DFT results

* reconstructed clean m-HfO2(001) surface, subsequently with O exchanged for 2 F (8.5 per nm²), recoil ejection of F from the surface, PKA: F with 3 F–Hf bonds to the surface, depth from topmost atom: 2.54 Å, direction: outward normal, cell: 1.06 nm², temperature: 0 K: r²SCAN molecular dynamics (remark: not checked against measurements) outward kinetic energy left to the F once it has escaped (estimated after a recoil of 16.88 eV) 0.03 eV
* fluorinated monoclinic ZrO2(-111) with 18.0 × 10¹⁴ F atoms/cm², recoil ejection of F from the surface, PKA: F with 2 F–Zr bonds to the surface, depth from topmost atom: 0.86 Å, direction: outward normal, cell: 1.33 nm², temperature: 0 K: r²SCAN molecular dynamics (remark: not checked against measurements) outward kinetic energy left to the F once it has escaped (estimated after a recoil of 8.146 eV) 0.46 eV, outward kinetic energy left to the F once it has escaped (estimated after a recoil of 9.932 eV) 2.33 eV